Calculations on the PtSSe-over-ZrS$_2$ heterostructure (Se-Pt-S upward) with a top-layer displacement of 5/12 along the long cell diagonal relative to AbC CaB stacking (strain-matched to a common lattice, stacking letters run upward with anion sites capitalized, AbC AbC falls at 1/3) with r2SCAN+rVV10 (remark: not checked against measurements) yield a relative energy with respect to AbC AbC stacking of 12.28 meV per unit cell, an interlayer spacing d (between the facing atomic planes) of 3.104 angstrom and a potential step (top vacuum minus bottom vacuum) of -663.0 mV.